Calculated properties

* C_Si–H complex near the interface between SiO₂ and the polar faces of 4H-SiC, depth 3.8 Å in the 4H-SiC, SiO₂ on C-face (0001̄), interface 2: HSE (remark: one site in one model; not checked against measurements) binding energy (positive if bound) relative to interstitial H 7.0 Å into the 4H-SiC, Fermi level at the CBM of 4H-SiC 1.09 eV